Relaxed structures from a DFT study of a Ga vacancy near the interface of SiO2 on the polar faces of Al0.25Ga0.75N

They can include metastable forms and reference structures, such as a clean host or a free molecule. Learned potentials proposed many of the starting structures, and made any amorphous part.

A periodic cell (Al40Ga117H12N150O146Si66, charge -1, net moment 2 μB), relaxed in HSE06:
531
Lattice="11.0371 11.4701 0 -11.9201 11.4701 0 0.8757 -0.6175 24.9292" pbc="T T T"
N 2.296 8.835 0.442
N 1.854 20.305 0.447
N -2.992 7.177 0.48
N -3.432 18.649 0.496
N -6.862 11.059 0.591
N 4.617 11.06 0.585
N -2.081 4.156 0.68
N 3.291 5.712 0.711
N 0.156 6.439 0.693
N -6.062 7.927 0.689
N 5.419 7.93 0.684
N -2.527 15.628 0.686
N -5.688 16.363 0.747
N 5.793 16.361 0.747
N 2.847 17.183 0.723
N -0.288 17.914 0.709
N 1.03 3.39 0.848
N -0.731 9.56 0.839
N -3.708 10.317 0.841
N 7.776 10.319 0.845
N -1.17 21.032 0.843
N -1.113 1.135 0.93
N -10.046 11.878 0.868
N 1.428 11.881 0.875
N -1.56 12.608 0.927
N -4.707 13.374 0.871
N 6.776 13.373 0.871
N 0.585 14.864 0.852
N -7.795 14.163 0.955
N 3.685 14.167 0.961
Ga -3.454 5.406 1.247
Ga -1.19 7.704 1.217
Ga -7.391 9.296 1.217
Ga 4.089 9.296 1.222
Ga -1.634 19.183 1.236
Ga -0.328 4.696 1.335
Ga 1.916 7.028 1.265
Ga -4.265 8.508 1.304
Ga 7.209 8.511 1.312
Al -10.432 10.061 1.282
Al 1.049 10.056 1.272
Ga -8.183 12.317 1.314
Ga 3.299 12.316 1.306
Ga -0.776 16.168 1.341
Ga -3.901 16.879 1.255
Ga 1.473 18.5 1.268
Ga -2.474 2.393 1.406
Ga 2.781 3.975 1.427
Al 5.009 6.175 1.378
Al -2.002 10.856 1.419
Al 9.479 10.855 1.432
Ga -5.136 11.554 1.351
Ga 6.344 11.552 1.353
Ga -2.921 13.865 1.407
Ga 2.337 15.441 1.432
Al 4.571 17.639 1.377
Al 0.587 1.653 1.458
Al 0.139 13.126 1.454
Ga -6.022 14.642 1.504
Ga 5.462 14.638 1.504
N -3.454 5.448 3.232
N 1.958 7.008 3.228
N -1.215 7.712 3.189
N -4.328 8.484 3.249
N -7.38 9.227 3.215
N 4.102 9.233 3.197
N 1.095 9.975 3.19
N -3.897 16.924 3.239
N -1.655 19.192 3.21
N 0.654 21.452 3.197
N 0.619 1.645 3.318
N -0.319 4.689 3.276
N 4.994 6.223 3.275
N 7.15 8.486 3.253
N -2.048 10.801 3.289
N 9.437 10.796 3.303
N -5.158 11.562 3.297
N 6.325 11.56 3.297
N -8.203 12.327 3.283
N 3.278 12.322 3.274
N 0.172 13.116 3.313
N -2.96 13.881 3.346
N 8.523 13.878 3.346
N -0.763 16.163 3.284
N 4.555 17.688 3.275
N 1.523 18.483 3.252
N 2.799 4.002 3.356
N -6.023 14.681 3.413
N 5.458 14.675 3.412
N 2.355 15.467 3.363
Ga -0.692 9.499 3.801
Ga 1.497 11.773 3.831
Ga 1.023 3.441 3.941
Ga -2.093 4.212 3.919
Al 3.247 5.761 3.915
Ga 0.165 6.482 3.862
Ga -2.972 7.221 3.881
Al -6.064 7.988 3.86
Al 5.406 7.995 3.872
Al 2.385 8.748 3.928
Ga -3.83 10.276 3.901
Ga 7.65 10.275 3.911
Ga -6.917 11.022 3.912
Ga 4.563 11.012 3.913
Ga -9.979 11.799 3.871
Ga -1.609 12.598 3.912
Ga 9.874 12.596 3.92
Ga -7.811 14.132 3.945
Ga 3.67 14.119 3.944
Ga 0.576 14.907 3.943
Ga -2.543 15.686 3.923
Al 5.869 16.444 3.916
Al -5.615 16.454 3.922
Al 2.811 17.218 3.908
Ga -0.287 17.954 3.871
Ga -3.419 18.697 3.893
Al 1.934 20.228 3.877
Ga -1.148 20.973 3.855
Ga -4.724 13.349 3.965
Ga 6.759 13.342 3.965
N 2.502 8.642 5.749
N -0.972 9.445 5.709
N 1.537 12.044 5.745
N 3.224 5.73 5.811
N 0.182 6.443 5.83
N -2.981 7.236 5.83
N -6.076 8.026 5.769
N 5.439 8.029 5.775
N -9.993 11.811 5.814
N -1.627 12.601 5.846
N -5.606 16.449 5.814
N 5.87 16.443 5.808
N 2.782 17.226 5.808
N -0.264 17.93 5.842
N -3.398 18.719 5.84
N 1.953 20.209 5.802
N -1.154 20.987 5.8
N 0.986 3.441 5.869
N -2.045 4.216 5.863
N -3.893 10.316 5.855
N 7.621 10.313 5.864
N -6.9 11.009 5.875
N 4.601 11.007 5.872
N 9.868 12.586 5.852
N -4.746 13.316 5.898
N 6.742 13.311 5.898
N -7.817 14.115 5.882
N 3.666 14.124 5.88
N 0.536 14.935 5.871
N -2.494 15.694 5.867
Al -0.298 4.698 6.444
Al 1.936 7.026 6.398
Al 4.1 9.238 6.425
Al -7.347 9.254 6.439
Ga -2.106 10.831 6.446
Ga 9.422 10.786 6.436
Ga 8.531 13.87 6.447
Al -0.756 16.183 6.448
Al 1.477 18.453 6.414
Ga -1.627 19.22 6.449
Ga 0.603 21.503 6.439
Ga 0.604 1.626 6.457
Ga 2.773 3.962 6.453
Ga -3.415 5.456 6.507
Ga 4.989 6.263 6.492
Ga -1.185 7.683 6.453
Ga -4.316 8.508 6.484
Ga 7.169 8.51 6.491
Al -5.183 11.567 6.473
Al 6.318 11.553 6.476
Ga -8.236 12.315 6.471
Ga 3.295 12.299 6.493
Ga 0.118 13.13 6.486
Ga -2.964 13.885 6.455
Ga -6.041 14.669 6.484
Ga 5.448 14.658 6.484
Ga 2.329 15.428 6.453
Ga -3.858 16.945 6.513
Ga 4.56 17.718 6.494
N -0.305 4.676 8.326
N 1.917 6.969 8.313
N -0.758 16.152 8.33
N 1.478 18.434 8.315
N 0.635 1.585 8.398
N 2.801 3.926 8.388
N -1.229 7.749 8.376
N -4.36 8.485 8.447
N -7.312 9.233 8.351
N 4.173 9.238 8.35
N -2.091 10.797 8.356
N 9.427 10.776 8.369
N -5.189 11.588 8.366
N 6.307 11.583 8.368
N -8.264 12.361 8.427
N 3.225 12.368 8.424
N 0.173 13.081 8.405
N -2.963 13.866 8.372
N 8.525 13.861 8.364
N -6.07 14.707 8.437
N 5.413 14.701 8.436
N 2.356 15.393 8.387
N -1.657 19.248 8.392
N 0.611 21.565 8.402
N -3.46 5.44 8.455
N 5.046 6.253 8.49
N 7.129 8.487 8.453
N -3.9 16.922 8.464
N 4.609 17.718 8.488
Ga 0.122 6.476 8.934
Ga 2.37 8.775 8.874
N 1.028 10.123 8.859
Al -7.816 14.157 8.936
Al 3.666 14.152 8.943
Ga -0.339 17.945 8.926
Ga 1.928 20.234 8.895
Ga 1.024 3.401 9.017
Ga -2.07 4.171 9.003
Ga 3.257 5.703 9.027
Ga -0.783 9.53 9.003
Ga -3.857 10.292 8.991
Ga 7.644 10.288 8.988
Ga -6.936 11.042 9.012
Ga 4.546 11.034 9.021
Al -9.985 11.843 9.016
Al 1.497 11.897 9.033
Ga -1.632 12.583 8.98
Ga 9.856 12.579 8.957
Ga -4.733 13.387 9.017
Ga 6.756 13.379 9.013
Ga 0.572 14.884 9.036
Ga -2.523 15.646 9.018
Ga 2.826 17.157 9.024
Ga -2.985 7.233 9.093
Al -6.069 8.009 9.14
Al 5.409 8.019 9.144
Al -5.618 16.434 9.133
Al 5.868 16.421 9.132
Ga -3.421 18.717 9.098
Ga -1.162 21.013 9.053
N -7.842 14.193 10.777
N 3.637 14.198 10.779
N -0.299 17.973 10.846
N 1.902 20.164 10.829
N -2.052 4.113 10.912
N 0.149 6.503 10.856
N 2.385 8.688 10.903
N -3.835 10.305 10.903
N 7.686 10.299 10.901
N -1.641 12.597 10.88
N 9.853 12.595 10.859
N -2.502 15.584 10.93
N 0.987 3.32 10.956
N 3.191 5.728 11.018
N -2.976 7.232 11.029
N -0.804 9.55 11.009
Ga 1.049 10.072 10.993
N -6.976 11.02 11.003
N 4.526 11.033 10.992
N -9.956 11.855 10.964
N 1.529 11.949 10.996
N -4.685 13.386 10.962
N 6.811 13.389 10.96
N 0.531 14.812 10.976
N 2.752 17.2 11.008
N -3.388 18.715 11.038
N -1.113 21.055 11.047
N -6.154 8.08 11.13
N 5.359 8.081 11.125
N -5.616 16.406 11.096
N 5.863 16.4 11.094
Al 1.87 6.977 11.205
Al 1.422 18.429 11.154
Ga -8.156 12.46 11.432
Al 0.54 1.56 11.523
Ga -0.285 4.687 11.496
Ga -10.331 10.047 11.512
Ga -2.093 10.838 11.525
Ga 9.418 10.843 11.522
Ga -5.16 11.592 11.52
Ga 6.334 11.586 11.504
Ga 3.333 12.456 11.482
Al -2.923 13.847 11.549
Al 8.575 13.848 11.532
Ga -0.739 16.165 11.518
Ga 2.737 3.901 11.643
Al 0.091 13.042 11.568
Ga 5.371 14.548 11.572
Ga -6.109 14.56 11.585
Ga 2.297 15.362 11.642
Ga -3.326 5.406 11.659
Ga -1.177 7.752 11.725
Ga -4.276 8.545 11.662
Ga 7.213 8.549 11.671
Al -7.556 9.328 11.653
Al 3.96 9.34 11.714
Ga -3.773 16.887 11.668
Ga -1.6 19.218 11.724
Ga 4.965 6.237 11.791
Ga 4.523 17.688 11.788
O 4.665 13.479 13.036
O -8.776 9.667 13.11
O -6.797 13.506 13.055
O 0.264 1.004 13.152
H 2.789 3.744 13.164
O -0.088 5.105 13.243
H -0.98 7.809 13.245
O -0.25 12.525 13.189
O -2.683 13.62 13.249
O 8.881 13.625 13.225
H 2.349 15.262 13.168
O -0.549 16.67 13.245
H -1.371 19.348 13.24
O 3.146 9.657 13.261
O -5.023 11.361 13.285
O 6.501 11.379 13.271
O -2.775 5.235 13.373
O -3.933 8.913 13.425
O 7.577 8.931 13.434
O -3.23 16.748 13.386
O 4.987 6.088 13.622
O 9.124 11.063 13.639
O 4.536 17.542 13.619
O -2.423 11.068 13.719
Si -1.667 12.592 13.949
Si 9.879 12.577 13.914
Si -3.987 10.398 14.023
Si 7.552 10.428 13.999
Si -1.383 5.207 14.176
Si -1.84 16.742 14.192
Si 4.795 13.7 14.65
Si -8.482 9.269 14.703
Si -6.677 13.739 14.666
O 2.864 19.168 14.74
Si 3.22 9.194 14.81
O 5.985 14.82 14.835
O -5.546 14.916 14.842
O 3.249 7.592 14.86
Si 4.183 6.289 15.002
O -7.137 10.098 14.955
Si 3.729 17.817 14.984
O -1.292 3.977 15.223
O 3.079 5.115 15.221
O -1.358 6.513 15.168
O -8.171 14.079 15.196
O 3.332 14.164 15.165
O -1.711 15.504 15.218
O -1.843 18.049 15.189
O 4.637 9.772 15.283
O 2.597 16.677 15.252
O -0.843 1.438 15.463
O -4.56 10.429 15.548
O 5.146 12.392 15.512
O -1.325 12.955 15.487
O 7.108 10.573 15.552
O -6.215 12.492 15.57
O 1.184 3.181 15.695
O 0.75 14.685 15.679
Si 2.722 3.674 15.839
O -9.658 9.536 15.791
O 2.009 9.588 15.844
Si 2.284 15.194 15.825
O -3.677 5.534 15.928
Si -6.086 10.917 15.863
Si -0.386 2.92 16.002
Si 5.553 10.896 15.952
Si -0.822 14.43 15.996
O -4.14 17.035 15.952
Si -4.762 15.519 16.128
Si 6.726 15.491 16.115
O -6.37 6.531 16.336
Si -2.485 6.63 16.297
Si -2.962 18.133 16.332
O 5.124 6.459 16.354
O -2.773 8.232 16.529
O 8.624 8.25 16.601
O -0.483 9.634 16.636
O -3.715 14.457 16.744
O -1.045 21.154 16.718
O 7.736 14.427 16.796
Si 1.054 9.404 17.148
O 5.537 15.701 17.199
Si 0.501 20.87 17.163
Si -1.929 9.368 17.339
O -5.907 15.67 17.268
O 2.988 3.769 17.41
Si 9.437 9.387 17.436
O -6.553 10.575 17.364
O 2.561 15.241 17.397
O 5.248 10.707 17.509
O -0.808 3.022 17.574
O -2.809 10.711 17.614
O -1.237 14.535 17.571
Si 5.646 5.709 17.717
Si 5.198 17.206 17.678
O -1.962 6.15 17.752
O 8.542 10.703 17.783
O -2.413 17.635 17.773
O 1.145 7.951 17.921
O 0.619 19.418 17.923
Si -2.346 2.937 18.115
Si -2.785 14.418 18.079
O -10.014 10.54 18.213
O 1.474 10.553 18.237
O 6.964 6.248 18.549
O -4.512 6.254 18.508
Si 2.718 16.082 18.742
O 3.983 17.099 18.728
Si 3.157 4.602 18.759
O 4.423 5.615 18.756
O -1.528 8.903 18.843
Si -2.998 5.759 18.932
Si -6.492 11.008 18.916
Si -3.389 11.486 18.938
O -2.963 13.03 18.862
O 1.42 17.024 18.944
O -2.039 20.361 18.917
O 1.867 5.55 18.986
O 8.543 13.049 18.954
Si -3.44 17.22 18.956
O -2.833 4.15 19.09
Si 5.055 11.084 19.052
Si 8.078 11.522 19.127
O -7.378 12.353 19.141
O -3.275 15.608 19.082
O -4.962 11.396 19.157
O 4.096 12.39 19.172
Si 1.435 7.08 19.28
Si 0.964 18.538 19.268
O 6.529 11.514 19.504
Si -10.182 11.095 19.738
O 3.42 3.427 19.822
O -6.963 9.716 19.799
O 4.509 9.756 19.834
Si 1.284 11.106 19.757
O 2.965 14.921 19.826
O 2.137 1.176 19.937
O 2.662 7.824 20.023
O 1.688 12.657 19.968
O 2.195 19.293 19.992
Si -8.302 13.32 20.077
Si 3.161 13.347 20.104
Si -1.47 9.833 20.176
Si 10.024 9.819 20.244
O 11.258 10.842 20.185
O -0.245 10.873 20.187
O -2.523 6.493 20.283
O 0.15 6.901 20.28
O -2.774 10.761 20.251
O -2.959 17.938 20.316
O -0.294 18.325 20.289
O 8.757 10.786 20.401
Si -8.164 9.102 20.707
Si 3.312 9.122 20.731
O -9.265 10.279 20.783
O 2.184 10.276 20.806
Si -1.247 7.127 21.056
Si -1.679 18.569 21.082
O -1.39 8.718 21.321
O -1.775 20.16 21.368
O -7.575 13.361 21.513
O 3.889 13.39 21.54
O -6.127 11.219 22.102
O 5.319 11.224 22.126
O -7.829 8.648 22.236
O 3.656 8.674 22.26
O -1.364 6.468 22.566
Si -6.672 12.631 22.606
Si 4.793 12.643 22.625
O -1.794 17.917 22.594
O 5.361 4.201 23.22
O 1.569 7.313 23.243
O -5.33 8.636 23.173
O 6.166 8.634 23.161
O 4.919 15.677 23.231
O 1.128 18.776 23.248
O 0.001 4.283 23.282
O 2.766 4.707 23.333
O -0.433 15.738 23.296
O 2.319 16.174 23.349
O -1.269 1.924 23.376
O -2.697 4.106 23.384
O -4.077 6.26 23.395
O -5.484 13.414 23.384
O -1.72 13.39 23.381
O 5.992 13.418 23.393
O -3.139 15.571 23.386
O -4.509 17.729 23.401
O 1.55 0.868 23.508
O 4.689 6.612 23.541
Ga -5.459 10.373 23.536
Ga 6.017 10.368 23.538
O 1.101 12.344 23.513
Si 2.269 19.845 23.549
O -2.744 8.332 23.558
O 8.747 8.331 23.564
Si 2.706 8.382 23.559
O -1.145 10.348 23.642
O 10.333 10.354 23.637
O -3.716 10.907 23.575
O 7.759 10.904 23.579
O 4.237 18.084 23.551
Ga 1.203 5.57 23.674
Si -2.52 6.747 23.67
O -9.456 9.86 23.668
O 2.009 9.865 23.681
O -7.791 12.123 23.742
Ga -4.901 15.192 23.729
Ga 6.579 15.194 23.731
Ga 0.754 17.038 23.686
Si -2.956 18.218 23.686
Si -1.267 3.466 23.794
Si 4.213 5.08 23.843
Si -5.326 7.233 23.845
Si 6.159 7.235 23.841
O 3.673 12.142 23.762
Si -1.712 14.932 23.8
Ga -0.198 0.596 23.882
Ga -0.646 12.065 23.878
Si 3.767 16.549 23.853
Si -2.618 9.853 24.004
Si 8.862 9.855 24.008
Si -9.2 11.41 24.041
Si 2.27 11.415 24.049
H 0.094 9.043 24.749
H 1.935 2.752 24.754
H -3.872 12.729 24.777
H 7.61 12.725 24.777
H 1.49 14.232 24.758
H -0.348 20.512 24.754
H -6.822 13.583 24.873
H 4.657 13.594 24.879
